First-principles data

We ran r2SCAN on HSE06 geometries on the O-H pair ($\mathrm{O_{i}}$–$\mathrm{H_{i}}$) in monoclinic zirconium oxide [No. 14] (charge 0, spin 1/2, about C1 symmetry, nucleus: O with 1 O at 2.04 Å, 3 Zr at 2.20 to 2.22 Å and 1 H at 2.31 Å, with the most spin) (remark: this charge is never the stable one) and found that its quadrupole coupling eQVzz/h of ¹⁷O is -9.61 MHz and its net spin on the atom (in its Voronoi cell) is 0.652 electrons.

When Se replacing O ($\mathrm{Se_{O}}$) in wurtzite zinc(II) oxide [No. 186] (charge +1, spin 1/2, about C1 symmetry, nucleus: O with 4 Zn at 1.92 to 2.00 Å, 3.28 Å from the atom with the most spin) is calculated with r2SCAN on HSE06 geometries, the quadrupole coupling eQVzz/h of ¹⁷O is -1.31 MHz and the net spin on the atom (in its Voronoi cell) is 0.021 electrons.

When Ni replacing Hf ($\mathrm{Ni_{Hf}}$) in monoclinic hafnium dioxide [No. 14] (charge +2, spin 1, about C1 symmetry, nucleus: O with 3 Hf at 2.02 to 2.18 Å, 2.76 Å from the atom with the most spin) is calculated with HSE (remark: a lower, rearranged state exists; the sign means little, as η is near 1), the quadrupole coupling eQVzz/h of ¹⁷O is 1.29 MHz and the field-gradient asymmetry η is 0.93.

We ran r2SCAN on HSE06 geometries on the O vacancy ($\mathrm{V_{O}}$) in alpha-quartz silicon dioxide (charge -1, spin 1/2, about C1 symmetry, nucleus: O with 2 Si at 1.60 to 1.70 Å, 3.8 Å from the atom with the most spin) (remark: a lower, rearranged state exists) and found that its quadrupole coupling eQVzz/h of ¹⁷O is -3.99 MHz and its net spin on the atom (in its Voronoi cell) is 0.082 electrons.

When interstitial O next to interstitial O in alpha-Al2O3 [R-3c] (charge +1, spin 1/2, about C1 symmetry, nucleus: O with 4 Al at 1.84 to 2.05 Å, 2.25 Å from the atom with the most spin) is calculated with r2SCAN on HSE06 geometries, the quadrupole coupling eQVzz/h of ¹⁷O is 1.68 MHz and the net spin on the atom (in its Voronoi cell) is 0.107 electrons.

We ran r2SCAN on HSE06 geometries on Cu replacing Hf ($\mathrm{Cu_{Hf}}$) in ordered Hf$_{0.5}$Zr$_{0.5}$O$_{2}$ [No. 7] (polar orthorhombic phase, Hf and Zr in alternate (001) planes, charge -1, spin 1, about C1 symmetry, nucleus: O with 1 Cu at 2.07 Å, 2 Zr at 2.14 to 2.28 Å and 1 Hf at 2.25 Å, 2.07 Å from the atom with the most spin) and found that its quadrupole coupling eQVzz/h of ¹⁷O is -2.74 MHz and its net spin on the atom (in its Voronoi cell) is 0.130 electrons.

When the Ti vacancy ($\mathrm{V_{Ti}}$) in rutile titania (charge -3, spin 1/2, about C1 symmetry, nucleus: O with 3 Ti at 1.93 to 2.01 Å, 2.66 Å from the atom with the most spin) is calculated with HSE (remark: this charge is never the stable one; the sign means little, as η is near 1), the quadrupole coupling eQVzz/h of ¹⁷O is 1.62 MHz and the field-gradient asymmetry η is 0.93.

We ran r2SCAN on HSE06 geometries on the vacancy-F pair ($\mathrm{V_{N}}$–$\mathrm{F_{O}}$) in sinoite (disilicon dinitride oxide) (charge +1, spin 1/2, about C1 symmetry, nucleus: O with 2 Si at 1.61 to 1.63 Å, 1.61 Å from the atom with the most spin) (remark: this charge is never the stable one) and found that its quadrupole coupling eQVzz/h of ¹⁷O is -5.00 MHz and its net spin on the atom (in its Voronoi cell) is 0.037 electrons.

We ran r2SCAN on HSE06 geometries on C replacing O ($\mathrm{C_{O}}$) in rock salt magnesia (charge +2, spin 1, about C2v symmetry, nucleus: O with 1 C at 1.39 Å and 4 Mg at 1.96 to 2.38 Å, 1.39 Å from the atom with the most spin) (remark: this charge is never the stable one) and found that its quadrupole coupling eQVzz/h of ¹⁷O is -8.16 MHz and its net spin on the atom (in its Voronoi cell) is 0.256 electrons.

When an interstitial N atom ($\mathrm{N_{i}}$) in monoclinic gallia (charge +2, spin 1/2, about C1 symmetry, nucleus: O with 1 N at 1.30 Å and 2 Ga at 1.99 to 2.17 Å, 1.3 Å from the atom with the most spin) is calculated with r2SCAN on HSE06 geometries, the quadrupole coupling eQVzz/h of ¹⁷O is -11.8 MHz and the net spin on the atom (in its Voronoi cell) is 0.142 electrons.

When Au replacing Ga ($\mathrm{Au_{Ga}}$) in InGaZnO$_{4}$ (indium gallium zinc oxide) [No. 10] (Ga and Zn ordered in rows, charge +1, spin 1/2, about Cs symmetry, nucleus: O with 2 Ga at 1.90 Å and 1 Zn at 2.02 Å, 2.64 Å from the atom with the most spin, mean of 2 alike) is calculated with r2SCAN on HSE06 geometries, the quadrupole coupling eQVzz/h of ¹⁷O is 4.73 MHz and the net spin on the atom (in its Voronoi cell) is 0.024 electrons.

We ran r2SCAN on HSE06 geometries on an oxygen–hafnium divacancy ($\mathrm{V_{O}}$–$\mathrm{V_{Hf}}$) in HfSiO$_{4}$ (hafnium orthosilicate) [No. 141] (charge -3, spin 1/2, about Cs symmetry, nucleus: O with 1 Si at 1.63 Å and 2 Hf at 2.19 to 2.28 Å, 1.63 Å from the atom with the most spin) (remark: the sign means little, as η is near 1) and found that its quadrupole coupling eQVzz/h of ¹⁷O is 3.15 MHz.

We ran r2SCAN on HSE06 geometries on the O vacancy ($\mathrm{V_{O}}$) in bixbyite indium sesquioxide (charge +1, spin 1/2, about C1 symmetry, nucleus: O with 4 In at 2.15 to 2.28 Å, 2.15 Å from the atom with the most spin) (remark: probably depends on the cell's size; the sign means little, as η is near 1) and found that its quadrupole coupling eQVzz/h of ¹⁷O is -1.49 MHz.

When the O-O pair ($\mathrm{O_{i}}$–$\mathrm{O_{C}}$) in 4H-carborundum [No. 186] (4H polytype, charge +1, spin 1/2, on the hexagonal site of C, about Cs symmetry, nucleus: O with 3 Si at 1.75 to 1.80 Å, part of the defect, 2.75 Å from the atom with the most spin) is calculated with r2SCAN on HSE06 geometries (remark: this charge is never the stable one), the quadrupole coupling eQVzz/h of ¹⁷O is 6.91 MHz and the net spin on the atom (in its Voronoi cell) is 0.086 electrons.

We ran r2SCAN on HSE06 geometries on the O-O pair ($\mathrm{O_{i}}$–$\mathrm{O_{N}}$) in beta-trisilicon tetranitride (charge 0, spin 1/2, on the N site with 3 Si at a mean 1.73 Å, about Cs symmetry, nucleus: O with 2 Si at 1.65 Å, part of the defect, 4.56 Å from the atom with the most spin) and found that its quadrupole coupling eQVzz/h of ¹⁷O is -5.41 MHz and its net spin on the atom (in its Voronoi cell) is 0.000 electrons.

When the Y vacancy ($\mathrm{V_{Y}}$) in C-type yttrium(III) oxide (charge +1, spin 1, on the Y site with 6 O at a mean 2.28 Å, about C1 symmetry, nucleus: O with 1 O at 1.32 Å and 2 Y at 2.58 to 2.62 Å, 3.84 Å from the atom with the most spin, mean of 2 alike) is calculated with HSE (remark: the state is in doubt; the sign means little, as η is near 1), the quadrupole coupling eQVzz/h of ¹⁷O is 15.0 MHz and the field-gradient asymmetry η is 0.93.